Calculated properties

According to r2SCAN+D3(BJ), a sheet of PtNb2S4Se2 (C2/m) (1 layer) has a density of states within about 0.2 eV of the Fermi level of 0.169 states/eV per atom.
According to GGA-PBEsol, a thin film exposing the (110) face of Ta5W4Ru (roughly 9 Å in thickness, outermost Ru sites occupied by Co) has a density of states within about 0.2 eV of the Fermi level of 0.837 states/eV per atom.